Simulation summary

Crystal	Space group	System	Method	Remark	Result
Cu2 Rh2 Ta1 W1	Imm2, no. 44	-	r2SCAN+SOC	-	density of states within about 0.2 eV of the Fermi energy 0.902 states/eV per atom
ordered Mg3Ga0.5Al0.5	P4/mmm, no. 123	-	mBEEF	-	density of states within about 0.2 eV of the Fermi energy 0.376 states/eV per atom
Co2Ga2Se5	P-3m1	-	HSE06 hybrid DFT	-	density of states within about 0.2 eV of the Fermi energy 0.117 states/eV per atom; spin polarisation near the Fermi level 100 %; maximum local spin moment 1.418 μ_B
Pb1 Pd5 Re1	P4/mmm, no. 123	-	r2SCAN meta-GGA	doubtful: the cells may be in different spin or electronic states, so their differences needn't come from the stated change	density of states within about 0.2 eV of the Fermi energy 0.927 states/eV per atom
TaNb2Cr2N5	Imm2	-	r2SCAN+rVV10	-	density of states within about 0.2 eV of the Fermi energy 0.413 states/eV per atom; spin polarisation near the Fermi level 3.20 %; maximum local spin moment 2.607 μ_B
Hf1 In1 Ti1	P4/nmm, no. 129	cell parameters taken from ScHfIn	r2SCAN meta-GGA	-	density of states within about 0.2 eV of the Fermi energy 1.033 states/eV per atom
Ag1 Cl6 Cu1	R-3, no. 148	under 1.5 GPa pressure	DFT (PBEsol)	-	density of states within about 0.2 eV of the Fermi energy 0.874 states/eV per atom
Bi1 Pb1 Te3	P-31m, no. 162	cell parameters taken from GeBiTe3	r2SCAN meta-GGA	-	density of states within about 0.2 eV of the Fermi energy 0.156 states/eV per atom
Hf8NiPd	P4/mmm	-	DFT (PBEsol)	-	density of states within about 0.2 eV of the Fermi energy 1.008 states/eV per atom
Co3 Ni2 Pt1 W2	Pmm2, no. 25	-	HSE06 hybrid DFT	-	density of states within about 0.2 eV of the Fermi energy 0.441 states/eV per atom
Nb2Ta3Mo4	P-3m1	on the lattice of Nb2W3Mo4	HSE06 hybrid DFT	-	density of states within about 0.2 eV of the Fermi energy 0.594 states/eV per atom
ordered Sn0.6Ge0.4	Imm2, no. 44	uniaxial [001] strain of -1.5%	OFR2	-	density of states within about 0.2 eV of the Fermi energy 0.067 states/eV per atom
As3 In5 N1 Sb1	R3m, no. 160	-	v2-sregTM	-	density of states within about 0.2 eV of the Fermi energy 0.092 states/eV per atom
Co4 Cu1 Ni1 Pt4	Cm, no. 8	under 1.5 GPa pressure	DFT (PBEsol)	-	density of states within about 0.2 eV of the Fermi energy 1.012 states/eV per atom; spin polarisation near the Fermi level -57.84 %; maximum local spin moment 1.908 μ_B
Au2 In2 Sc3 Zn2	Cm, no. 8	cell parameters taken from Sc3Au2Al2Zn2	HSE06 hybrid DFT	-	density of states within about 0.2 eV of the Fermi energy 0.280 states/eV per atom
Au5 Pt3	Cmmm, no. 65	-	DFT (PBEsol)	doubtful	density of states within about 0.2 eV of the Fermi energy 0.524 states/eV per atom
Ir1 Zr1	P4/mmm, no. 123	-	WC	-	density of states within about 0.2 eV of the Fermi energy 0.938 states/eV per atom; average vF 4.989 10⁵ m/s
LaRhAuGa2	P4/nmm	-	rVV10	-	density of states within about 0.2 eV of the Fermi energy 0.804 states/eV per atom
Cu3AsTe4	I-42m	-	HSE06 hybrid DFT	-	density of states within about 0.2 eV of the Fermi energy 0.127 states/eV per atom
C3 Si2 Sn3	Fmm2, no. 42	cell parameters taken from Ge3Si2C3	r2SCAN meta-GGA	-	density of states within about 0.2 eV of the Fermi energy 0.073 states/eV per atom
LuIrFeB2	I-4m2	-	HISS	-	density of states within about 0.2 eV of the Fermi energy 0.130 states/eV per atom
Co2 In1	P63/mmc, no. 194	-	DFT (PBEsol)	-	density of states within about 0.2 eV of the Fermi energy 1.833 states/eV per atom; spin polarisation near the Fermi level -68.24 %; maximum local spin moment 1.504 μ_B
CuSnSb2	I-42d	at 1.5 GPa	DFT (PBEsol)	-	density of states within about 0.2 eV of the Fermi energy 0.494 states/eV per atom
LiYbSn	P-6m2	on the lattice of LiYbPb	r2SCAN meta-GGA	-	density of states within about 0.2 eV of the Fermi energy 0.405 states/eV per atom
Pd1 Sb1 Sr1	P63/mmc, no. 194	-	MS1	-	density of states within about 0.2 eV of the Fermi energy 0.847 states/eV per atom
WZn7	I4/mmm	-	v2-sregTM	-	density of states within about 0.2 eV of the Fermi energy 0.248 states/eV per atom
F6 Pb1 V1	R-3, no. 148	cell parameters taken from PbMoF6	DFT (PBEsol)	-	density of states within about 0.2 eV of the Fermi energy 0.943 states/eV per atom; spin polarisation near the Fermi level 100 %
Co2 Cu2 Pt1	R-3m, no. 166	-	DFT (PBEsol)	-	density of states within about 0.2 eV of the Fermi energy 0.881 states/eV per atom; spin polarisation near the Fermi level -64.01 %; maximum local spin moment 1.706 μ_B
Co1 Ni3 Pt4	I4/mmm, no. 139	-	DFT (PBEsol)	-	density of states within about 0.2 eV of the Fermi energy 1.404 states/eV per atom; spin polarisation near the Fermi level -55.94 %; maximum local spin moment 1.904 μ_B
Co1 Pt1 Ti6	I4/mmm, no. 139	+1% (001) biaxial strain	DFT (PBEsol)	doubtful: the average over energy may be far from the value at the Fermi level itself, and can even change the other way	density of states within about 0.2 eV of the Fermi energy 1.236 states/eV per atom
FeCo2Ga	Fm-3m	-	BEEF-vdW	-	density of states within about 0.2 eV of the Fermi energy 0.285 states/eV per atom; average vF 5.990 10⁵ m/s; spin polarisation near the Fermi level 49.98 %; maximum local spin moment 2.775 μ_B
As1 Bi3 Se2 Te4	Imm2, no. 44	-	MS-PBEl	-	density of states within about 0.2 eV of the Fermi energy 0.572 states/eV per atom